{"compound": "ordered Ge0.4Si0.6", "space_group": "C2/m, monoclinic", "method": "PET-OMat-S (machine-learned potential)", "energy of formation [eV/atom]": 0.01}
{"compound": "Ga6AsP3Sb2", "space_group": "P1, triclinic", "method": "r²SCAN+D3(BJ)", "remark": "doubtful: it includes the strain energy of another functional's geometry", "energy of formation [eV/atom]": -0.36}
{"compound": "ellisite (Tl3AsS3)", "space_group": "R3m, rhombohedral", "method": "WC", "energy of formation [eV/atom]": -0.28}
{"compound": "Sc2Ni2Sn", "space_group": "P4/mbm", "method": "LDA", "energy of formation [eV/atom]": -0.66}
{"compound": "SnPtS4", "space_group": "C2/m", "system": "sheet, 1 layer", "method": "LDA", "energy of formation [eV/atom]": -0.53}
{"compound": "boron nitride", "space_group": "Fmm2, orthorhombic", "method": "MACE-MPA-0 (machine-learned potential)", "remark": "doubtful: it includes the strain energy of another functional's geometry", "energy of formation [eV/atom]": -1.33, "measured": "BN (phase not stated): formation enthalpy -254.4 kJ/mol, or -1.318 eV/atom (298 K)"}
{"compound": "Ga4Al4Sb7As", "space_group": "R3m", "method": "LDA", "remark": "doubtful: it includes the strain energy of another functional's geometry", "energy of formation [eV/atom]": -0.18}
{"compound": "YGaO3", "space_group": "R3c, rhombohedral", "method": "WC", "remark": "doubtful: it includes the strain energy of another functional's geometry", "energy of formation [eV/atom]": -2.75}
{"compound": "Mg4AlInB12", "space_group": "Immm, orthorhombic", "method": "GGA-PBEsol", "energy of formation [eV/atom]": -0.01}
{"compound": "Bi2SeS2", "space_group": "Pnma, orthorhombic", "method": "GGA-PBEsol", "energy of formation [eV/atom]": -0.39}
{"compound": "BiSbSeTe2", "space_group": "R3m, rhombohedral", "method": "MACE-MPA-0+D3(BJ) (machine-learned potential)", "energy of formation [eV/atom]": -0.25}
{"compound": "InGa3Al2P6", "space_group": "C2, monoclinic", "method": "r²SCAN", "energy of formation [eV/atom]": -0.56}
{"compound": "Li2TaNbO6", "space_group": "C2, monoclinic", "method": "GGA-PBEsol", "remark": "doubtful: it includes the strain energy of another functional's geometry", "energy of formation [eV/atom]": -2.63}
{"compound": "GeBi2Te4", "space_group": "R3m, rhombohedral", "system": "two-dimensional crystal, 1 layer", "method": "rVV10", "energy of formation [eV/atom]": -0.11}
{"compound": "TaNbSeSTe2", "system": "two-dimensional crystal", "method": "PBE+rVV10L", "remark": "doubtful: it includes the strain energy of another functional's geometry", "energy of formation [eV/atom]": -0.62}
{"compound": "TiSnTaS6", "space_group": "R3", "system": "sheet, 1 layer", "method": "LDA", "remark": "doubtful: it includes the strain energy of another functional's geometry", "energy of formation [eV/atom]": -0.95}
{"compound": "Cu5Au4Zn3", "space_group": "P321, trigonal", "method": "TPSS", "remark": "doubtful: it includes the strain energy of another functional's geometry", "energy of formation [eV/atom]": -0.05}
{"compound": "LiCrPBr", "space_group": "P3m1", "method": "GGA-PBE", "remark": "doubtful: it includes the strain energy of another functional's geometry", "energy of formation [eV/atom]": -0.64}
{"compound": "InGa3SbP3", "space_group": "R3m, rhombohedral", "method": "r²SCAN", "energy of formation [eV/atom]": -0.34}
{"compound": "Ta3WN4", "space_group": "Imm2, orthorhombic", "method": "GGA-PBEsol", "energy of formation [eV/atom]": -1.11}
{"compound": "OsRu3P8", "space_group": "C2/m", "method": "GGA-PBE", "remark": "doubtful: it includes the strain energy of another functional's geometry", "energy of formation [eV/atom]": -0.60}
{"compound": "CoIr3Ga12", "space_group": "Amm2, orthorhombic", "method": "revPBE", "energy of formation [eV/atom]": -0.30}
{"compound": "CdSnTe3", "space_group": "R3m, rhombohedral", "method": "PBE+D3(BJ)", "remark": "doubtful: it includes the strain energy of another functional's geometry", "energy of formation [eV/atom]": -0.17}
{"compound": "Zr4CN3", "space_group": "Pm-3m", "method": "GGA-PBE", "energy of formation [eV/atom]": -1.59}
{"compound": "Y2BiO2", "space_group": "I4/mmm, tetragonal", "method": "GGA-PBE", "energy of formation [eV/atom]": -2.69}
{"compound": "W2MoN3", "space_group": "P3m1, trigonal", "method": "GGA-PBE", "energy of formation [eV/atom]": -0.09}
{"compound": "Ti2Co3Al3", "space_group": "R3m", "method": "PET-OMat-S (machine-learned potential)", "energy of formation [eV/atom]": 0.03}
{"compound": "Sn2GeC3N8", "space_group": "Pm, monoclinic", "method": "PBE+D3", "remark": "doubtful: it includes the strain energy of another functional's geometry", "energy of formation [eV/atom]": 0.72}
{"compound": "Ca2OsH6", "space_group": "Fm-3m, cubic", "method": "PW91", "energy of formation [eV/atom]": -0.63}
{"compound": "CrGe2S3", "space_group": "Immm, orthorhombic", "method": "LDA", "energy of formation [eV/atom]": -0.36}
{"compound": "MgCdZn8Se10", "space_group": "Pm", "method": "r²SCAN+rVV10", "energy of formation [eV/atom]": -0.86}
{"compound": "TiPI", "space_group": "P3m1", "system": "sheet, 1 layer", "method": "LDA", "energy of formation [eV/atom]": -0.73}